Simulation summary

gaseous Zr(tBu)(OMe)3, name: (tert-butyl)trimethoxozirconium | ωB97M-V//ωB97X-D3(BJ) | C 2p character of the orbital vacated on vertical ionization 55 % | H 1s character of the orbital vacated on vertical ionization 17 % | Zr 4d character of the orbital vacated on vertical ionization 16 % | √⟨r²⟩ of the orbital emptied upon vertical ionization 1.8 Å
amorphous In-Ga-Zn oxide (In:Ga:Zn = 2:1:1), O atom (of those within 4 Å) whose 1s level changes most at an O vacancy (charge +2) | HSE06 on r2SCAN geometries (remark: such values missed their lab check; a learned potential made the glass; some sites aren't minima in HSE06; some sites include a lasting rearrangement of the glass) | mean absolute nuclear quadrupole coupling constant C_Q of oxygen-17 across 34 sites 3.63 MHz | lower end of the range of ¹⁷O C_Q magnitudes across 34 sites 0.39 MHz | 34-site maximum of the magnitude of C_Q = eQV_zz/h for O-17 6.75 MHz | 1σ variation over 34 sites in the unsigned ¹⁷O NMR quadrupolar coupling C_Q 1.52 MHz | unsigned ¹⁷O QCC (C_Q), avg. of the 4 O(2 In, 1 Ga) sites 5.41 MHz | mean absolute value of C_Q(O-17) over the 4 sites bonded to 2 In, 1 Ga plus 1 Zn 2.91 MHz
S-vacancy–2H complex near the interface of an amorphous SiO2 overlayer on monolayer MoS2, within 1L MoS2, 1.5 Å away from interface no. 1 | HSE06+D3(BJ) (remark: one site in one model; one charge is only metastable; includes a wider rearrangement of the stack; this method missed its lab check) | (-1/-2) charge transition level above the VBM of monolayer MoS2 2.42 eV
otherwise clean Si0.5Ge0.5(001)-(2×1) coherently strained to Si (−2.0% strain), reaction BCl* → B* + Cl* (decomposition of an adsorbed fragment; the group's Cl moves to a surface Ge atom that is bonded to its site) bridging neighbouring atoms of two dimers in one row (Si and Si), lateral cell area of 2.36 nm² | RPBE//r2SCAN+rVV10 (remark: r2SCAN+rVV10 missed its lab check on barriers; a state with two lone dangling bonds may have a lower, spin-polarized form; one random arrangement of the alloy; the reference surface relaxed to a lower form) | E_a 1.29 eV | reverse activation energy 0.92 eV
single iron atom on the (100) face of nickel | RPBE | shortest interatomic distance to Ni at the top of the lowest hopping barrier 2.21 Å | h_TS of the easiest hop (zero at the clean surface's outermost atom) 1.70 Å | Bader charge at the saddle point of the lowest-barrier hop 0.34 e | abs(m_s) of the adatom from Hirshfeld partitioning, saddle point of the lowest-barrier hop 3.41 μB
amorphous In-Ga-Zn-O (In:Ga:Zn = 5:1:6), Zn atom (bonded to 5 O; 3.38 Å from the defect) at interstitial H (charge -1; as a hydroxyl; nearest metals Zn at 2.4 Å, In at 2.4 Å, Zn at 2.4 Å, In at 2.5 Å and Zn at 2.9 Å) | HSE06 on r2SCAN geometries (remark: such values missed their lab check; a learned potential made the glass; the structure isn't a minimum in HSE06; it may ionize in a larger cell; metals trap two of the electrons, and in HSE06 such forms are almost never as stable as charge +1; the sign means little, as η is near 1) | ⁶⁷Zn quadrupolar coupling constant C_Q -24.3 MHz
hydroxylated (101) face of α-cristobalite SiO2 with 4.9 OH nm⁻² present as single silanols, band of the antisymmetric N-C stretch of CH3 bonded to N (mixed with the rock of CH3 bonded to N; the lower in wavenumber of 2 such; one mode per cell) at the reacting site after the step O-Mo(NMe2)3* → O-MoH(NMe2)2* + MeN=CH2 (earlier: Mo(NMe2)4 binds at O-H and loses NMe2 as HNMe2), A_cell = 1.6 nm² | GGA-PBEsol (remark: not checked against measurements; the product may have lower forms; rough, from few k-points) | infrared band strength per cell, summed over the two in-plane axes 0.3 km/mol
gaseous Rh(PH2)Cl2 | PBE0-D3(BJ)//ωB97X-D3(BJ) (remark: the singlet is spin-contaminated, so the true gap may be twice this) | relative energy of the singlet (triplet taken as zero) 13.8 kJ/mol
amorphous In-Ga-Zn-O (In:Ga:Zn = 3:1:2), In atom (bonded to 5 O; 3.19 Å from the defect) at interstitial H (charge -1; as H on metal; nearest metals In at 1.9 Å, In at 2.0 Å, Zn at 2.3 Å, Zn at 2.8 Å and In at 3.2 Å) | LAK on r2SCAN geometries (remark: such values missed their lab check, which had only other elements; a learned potential made the glass; usually not the lowest form at this charge) | ¹¹⁵In quadrupolar coupling constant C_Q -138 MHz
tetragonal P42/nmc Hf0.5Zr0.5O2 with Ga and P substituting 9.38% and 9.38% of the cations, respectively, fully relaxed Hf13Zr13Ga3P3O64 supercell, one special quasi-random structure | HSE06 on r2SCAN+rVV10 geometries (remark: the same calculation in r2SCAN+rVV10 missed its lab check; the tetragonal cell is distorted, and is tetragonal only on average) | energy relative to the monoclinic phase 3.2 meV per formula unit
gaseous Hf(OMe)4(SMe2)⁺, doublet, cation of: (dimethyl sulfide)tetramethoxohafnium | ωB97X-D3(BJ) | q_Hirshfeld(Hf) 0.88 e | lowest Hirshfeld charge on a single methoxo ligand -0.17 e | most positive Hirshfeld fragment charge of a methoxo (OCH₃) ligand -0.09 e | net Hirshfeld charge on the coordinated SMe₂ 0.67 e | Hirshfeld spin on Hf 0.01 | min. Hirshfeld spin population of one OCH3 group 0.00
the aqueous cleavage of the Si-C bond of SiF3-C2H5 (a cluster model of a low-k film, as made or after a plasma) by HF, 3 further explicit waters, etchant at 1 mol/L, associative path | ωB97M-V/C-PCM//B3LYP-D4 (remark: this method missed its lab check; the change with temperature is unreliable) | lg(k/s⁻¹) per bond from Eyring theory at 80 °C and c(etchant) = 1 mol/L -10.0